KHI2 (space group R-3m) / r2SCAN meta-GGA / mean atomic volume 46 Å³/atom
K2PbSnSb2 (space group P3m1) / LAK / mean atomic volume 39 Å³/atom
Ga4PAsSb2 (space group Amm2) / r2SCAN meta-GGA / mean atomic volume 25 Å³/atom
CsRbK2BeAs2 (space group R3m) / LDA+SOC / mean atomic volume 35 Å³/atom
TaS2H (space group R3m) / r2SCAN+rVV10 / mean atomic volume 15 Å³/atom
ScMg2 (space group Cmcm) / HSE06 hybrid DFT / mean atomic volume 23 Å³/atom
Ir2P2TeS (space group P21) / DFT-LDA / mean atomic volume 17 Å³/atom
Ba2MgCdGa6 (space group C222) / r2SCAN meta-GGA / mean atomic volume 24 Å³/atom